rMS-RPBEl gives FeIrPt6 (I4/mmm, No. 139) a theoretical band gap of 0.0 eV.
mBEEF predicts that CaSc2Pt3 (P4/mmm, No. 123) (-3% uniaxial strain parallel to [001]) has a theoretical band gap of 0.0 eV.
PBEsol+D3(BJ) gives Mg2Al2Se5 (P-3m1, No. 164) (under 2 GPa pressure) a theoretical band gap of 1.3 eV.
sX-LDA predicts that Pb3Ge5Se2Te6 (Cm, No. 8) (+1% uniaxial strain parallel to [100]) has a theoretical band gap of 0.6 eV.
HSE06+D3(BJ) predicts that C4I2F6Te (C2/c, No. 15) has a theoretical band gap of 3.1 eV.
WC predicts that Y2InGaC2O2 (P3m1, No. 156) has a theoretical band gap of 1.4 eV.
TASK gives C5H13N3O3 (P-1) a theoretical band gap of 4.6 eV.
BEEF-vdW predicts that MnPtAl (P6_3/mmc, No. 194) has a theoretical band gap of 0.0 eV.